Calculations on TaPO2N2 (space group No. 109) (compare: mixture) with GGA-PBEsol yield a GGA-PBEsol atomic volume of 10.19 Å³ per atom and an energy of formation ΔEf (GGA-PBEsol) of -1.642 eV/atom.

Calculations on Ti4CaO9 (space group No. 83) with r²SCAN yield a cell volume per atom of 11 Å³ per atom.